Calculated properties

Crystal, Space group, Theory, Mean atomic volume [A^3/atom]
SnLaCuAsP, Cm, DFT (PBEsol), 23